Simulation summary

SevenNet-0 (machine-learned potential) gives Cd3Al2Se6 [R3] a compression modulus of 23 GPa.

SevenNet-l3i5 (machine-learned potential) predicts that SrTeF6 [C2/m] (remark: doubtful) has a compression modulus of 40 GPa.

PBEsol predicts that BaIrRhB₂ [No. 119] has a compression modulus of 103 GPa.

PBEsol gives RhAu₂Zn₃ [No. 123] a compression modulus of 157 GPa.

PET-OMAD-S (machine-learned potential) gives LiMgCuSn [No. 216] a compression modulus of 61 GPa.

MACE-MPA-0 (machine-learned potential) gives ScTiO [P4/nmm] a compression modulus of 121 GPa.

PBEsol gives Li₂YScSe₂S₂ [No. 10] a compression modulus of 51 GPa.

MACE-MPA-0 (machine-learned potential) gives In₂Ga₃P₃TeSe₂ [No. 25] a compression modulus of 48 GPa.

PBEsol gives V₂Cr₃ [No. 139] a compression modulus of 248 GPa.

PET-OMAD-S (machine-learned potential) predicts that MgCdSeS [No. 109] has a compression modulus of 71 GPa.

EAM (force field) gives Ti2MoNi [P4/mmm] a compression modulus of 139 GPa.

PBEsol gives InGaAl₂Sb₄ [No. 38] a compression modulus of 50 GPa.